Calculated properties

formula & symmetry & method & volume [Å³ per atom] \\
\hline
NbRuCo2 & #38 & PBEsol & 13 \\